First-principles data

According to DFT-PBE, MoCdLa2O6 (R-3) (remark: doubtful: it includes the strain energy of another functional's geometry) has a formation energy of -2.6 eV per atom. According to PET-OMat-S (machine-learned potential), CoRu7 (Pmmm) has a formation energy of 0.1 eV per atom. According to DFT-PBEsol, CdSiBi2 (P-4m2) has a formation energy of 0.3 eV per atom. At the MACE-MPA-0 (machine-learned potential) level, ordered Hf0.25Zr0.75S2 (C222) shows a formation energy of -1.4 eV per atom. At the RPBE level, Pb3Ge5 (Cm) (remark: doubtful: it includes the strain energy of another functional's geometry) shows a formation energy of 0.2 eV per atom. At the PW91 level, TiNbSi2 (Pmmm) shows a formation energy of -0.4 eV per atom. According to DFT-r2SCAN, Ta3WSSe7 (P3m1) (remark: doubtful: it includes the strain energy of another functional's geometry) has a formation energy of -0.9 eV per atom. According to DFT-PBE, Sb2FeGaO6 (R3) has a formation energy of -1.3 eV per atom.